{"formula": "monoclinic SrZrAs2O8", "sg": "#12", "xc": "r2SCAN+D3(BJ)-ATM", "remark": "without LO-TO splitting", "highest zone-center phonon [cm⁻¹]": 949}
{"formula": "A15 V3Ge", "sg": "#223", "case": "ε = -1.5% along [001], all other strain components zero", "xc": "PET-OMAD-S (machine-learned potential)", "remark": "without LO-TO splitting", "highest zone-center phonon [cm⁻¹]": 283}
{"formula": "cubic Cr3Ge", "sg": "#221", "xc": "HSE06", "remark": "without LO-TO splitting", "highest zone-center phonon [cm⁻¹]": 306}
{"formula": "rhombohedral Ba4As2HBr", "sg": "#166", "case": "(0001) plane strained biaxially by +3%, remaining dimensions unchanged", "xc": "r2SCAN", "remark": "without LO-TO splitting", "highest zone-center phonon [cm⁻¹]": 558}